interstitial C at an asymmetric Σ75 (3 -4 0)/(2 -11 10) GB in fcc Ir, 52.2°, site ranked 1 of 160 from the most stable by a learned potential, 0.9 solute atoms per nm²
functional: GGA-PBEsol
remark: not checked against measurements
segregation energy from its most stable site in bulk Ir (negative if bound): -1.72 eV